Computed values

tetragonal Ag2InBSe4 (I-4); MACE-MPA-0 (machine-learned potential); E_f -0.25 eV atom⁻¹
tetragonal TaTi2W3 (P4/mmm); DFT (r2SCAN); E_f 0.06 eV atom⁻¹
tetragonal YOBr (P4/nmm), lattice parameters set to LaOBr values; DFT (LDA); mean clamped-ion dielectric constant 4.443; directionally averaged long-wavelength refractive index 2.108; birefringence (n_e − n_o) -0.137
LaTaO4 (Cmc21), +2% uniaxial strain along [010]; SevenNet-0 (machine-learned potential); ΔE vs. the undeformed cell 1.596 meV per atom; uniaxial stress (+ tensile, − compressive) 1.802 GPa
cubic Ba2CrSbO6 (Fm-3m), under biaxial strain of +1.5% in the (111) plane; N12; largest on-site spin moment 2.685 μ_B; ΔE vs. the undeformed cell 5.634 meV per atom; direction-averaged in-plane stress σ_ip (positive for tension) 4.933 GPa
monoclinic Mg2VO4 (C2/m); DFT (r2SCAN); frequency of the lowest Γ-point optical mode (negative values denote imaginary frequencies) 41.42 cm⁻¹
HgTlAlSeTe3 (P1); DFT-PBEsol; E_f -0.26 eV atom⁻¹
YPt2Pd (Cmmm); r2SCAN+SOC; cell volume per atom 17.2 A^3/atom
rutile SnO2, under biaxial strain of -3% in the (110) plane; mBEEF; ΔE vs. the undeformed cell 46.76 meV per atom; direction-averaged in-plane stress σ_ip (positive for tension) -20.24 GPa
hexagonal LaCuPb (P63mc); PET-OMAD-S (machine-learned potential); frequency of the lowest Γ-point optical mode (negative values denote imaginary frequencies) 75.97 cm⁻¹
rhombohedral CoNi3Te8 (R-3); PET-OMat-S (machine-learned potential); cell volume per atom 21.6 A^3/atom
orthorhombic ordered Rb0.75K0.25H (Cmmm); OFR2; theoretical electronic band gap 2.99 eV
CsRbScInO4 (P2/m); mTASK; m_h* (harmonic average over directions) 1.210 m_e
tetragonal Al4PN2Sb (P-4m2); DFT-PBEsol; mean density of states in a window of roughly ±0.2 eV centred on E_F 0.226 states/eV per atom; shear modulus (VRH average) 38.98 GPa; Hill-averaged Young's modulus 104.5 GPa; elastic stiffness constant C11 158.7 GPa; elastic stiffness constant C12 91.03 GPa; elastic stiffness constant C13 87.63 GPa
tetragonal TiIrCu (I4mm), lattice parameters set to TiNiCu values; hybrid DFT (HSE06); mean density of states in a window of roughly ±0.2 eV centred on E_F 0.110 states/eV per atom
rhombohedral GeC (R3m); PBE0; theoretical E_g^dir 4.989 eV